First-principles data

[binary-encounter-Bethe (BEB) theory on G0W0 levels//ωB97X-D3(BJ)] gaseous TiMeCl, name: chloro(methyl)titanium (remark: not checked against measurements): σ_ion (total, electron impact, 8 eV) = 0.0247 Å², σ_ion (total, electron impact, 10 eV) = 0.281 Å², σ_ion (total, electron impact, 12 eV) = 0.916 Å², σ_ion (total, electron impact, 15 eV) = 2.67 Å², σ_ion (total, electron impact, 20 eV) = 5.40 Å², σ_ion (total, electron impact, 30 eV) = 8.77 Å²
[binary-encounter-Bethe (BEB) theory on G0W0 levels//ωB97X-D3(BJ)] gaseous IrCp(CO)(SMe2), name: carbonyl(cyclopentadienyl)(dimethyl sulfide)iridium (remark: not checked against measurements): σ_ion (total, electron impact, 8 eV) = 0.580 Å², σ_ion (total, electron impact, 10 eV) = 2.22 Å², σ_ion (total, electron impact, 12 eV) = 4.33 Å², σ_ion (total, electron impact, 15 eV) = 7.99 Å², σ_ion (total, electron impact, 20 eV) = 15.2 Å², σ_ion (total, electron impact, 30 eV) = 25.3 Å²